DFT results

According to r2SCAN+rVV10, Ga4BiAs3 (P-43m) has an incompressibility of 64 GPa.
At the a model fitted to full electron-phonon transport (PBEsol, on bands fitted to HSE06's, with spin-orbit coupling) level, rocksaline MgMoN$_{2}$ shows a maximum n-type power factor (direction-averaged, from a model fitted to full matrix elements) of 53 μW/(cm K²).
According to strained cells' levels (r2SCAN, without spin-orbit coupling), ScInO$_{3}$ (P6$_{3}$cm) has a conduction-band deformation potential of 2.8 eV.
According to phonons alone in r2SCAN, at 300 K, Sc$_{2}$ZnSi$_{2}$ (C2/m) has an electron MFP at 300 K (r²SCAN, incl. SOC correction if any) of 4.7 nm and a r2SCAN electron-phonon resistivity at 300 K, SOC-corrected where applicable of 56.28 micro-ohm cm.